At the PBEsol level, the (001) surface of WMo2 (Cmcm) (6.7 Å film) shows a surface energy γ of 3.4 J/m².
According to PBE, the (100) surface of rutile VO2 (P42/mnm) (6.8 Å film) (remark: doubtful: it includes the strain energy of another functional's geometry) has a surface energy γ of 0.7 J/m².
At the LDA level, the (100) surface of In2AlAs2Sb (Imm2, No. 44) (6.4 Å thin film) shows a surface energy γ of 0.7 J/m².
According to r²SCAN, the (010) surface of Ta2O5 (Cmmm, No. 65) (6.6 Å thin film) (remark: doubtful: it includes the strain energy of another functional's geometry) has a surface energy γ of 0.9 J/m².
At the LDA level, the (001) surface of IrO2 (P4_2/mnm, No. 136) (8.0 Å thin film) shows a surface energy γ of 3.4 J/m².
At the PBEsol level, the (010) surface of Hf3C2N (Immm, No. 71) (9.1 Å thin film) shows a surface energy γ of 1.9 J/m².
At the PBEsol level, the (100) surface of tetragonal YC2 (I4/mmm) (7.2 Å film) shows a surface energy γ of 1.4 J/m².
According to MACE-MPA-0 (machine-learned potential), the (010) surface of TiNiGe (Pnma, No. 62) (5.6 Å thin film) has a surface energy γ of 2.0 J/m².
According to r2SCAN+SOC, the (100) surface of YRu2P2 (I4/mmm, No. 139) (10.0 Å thin film) (remark: doubtful: it includes the strain energy of another functional's geometry) has a surface energy γ of 2.0 J/m².
At the PBEsol level, the (11-20) surface of ScGaN2 (P3m1) (5.1 Å film) (remark: doubtful: it includes the strain energy of another functional's geometry) shows a surface energy γ of 1.6 J/m².
According to PBEsol, the (111) surface of Pd (4.5 Å thin film) has a surface energy γ of 1.7 J/m². Experiment gives Pd (fcc, Fm-3m) a mean surface energy of 2.1 J/m².
At the LDA level, the (110) surface of PdSn4 (Ccce, No. 68) (8.6 Å thin film) shows a surface energy γ of 0.8 J/m².
At the PBEsol level, the (110) surface of MgLuYAl (F-43m) (5.1 Å film) shows a surface energy γ of 1.2 J/m².
According to revPBE, the (110) surface of B1 InN (8.2 Å thin film) (remark: doubtful: it includes the strain energy of another functional's geometry) has a surface energy γ of 1.3 J/m².
According to MACE-MPA-0 (machine-learned potential), the (001) surface of CuS (Cmcm, No. 63) (21.1 Å thin film) has a surface energy γ of 0.6 J/m².
At the PBE level, the (010) surface of WMoSi4 (P2_1/m, No. 11) (4.6 Å thin film) shows a surface energy γ of 2.2 J/m².